Compound	Case	Method	Remark	Initial-state O 1s binding energy relative to the average for oxygen in the defect-free film [eV]	Initial-state chemical shift of the O 1s XPS binding energy from the same atom's defect-free value [eV]
amorphous InGaZnO₄ with a low mass density of 5.53 g cm⁻³	O atom (bonded to 2 In and 2 Zn; 2.93 Å from the defect) at an O vacancy holding one H (charge +1; as H on metal; the missing O was bonded to 2 In and 1 Ga; nearest metals In at 2.1 Å, In at 2.2 Å, Ga at 2.9 Å, Zn at 3.8 Å and Zn at 4.1 Å)	DFT-r2SCAN	not checked against measurements; a learned potential made the glass; without the cell's charged background, about 0.2 eV higher per unit of positive charge; with the core hole its sign may differ	-0.11	0.06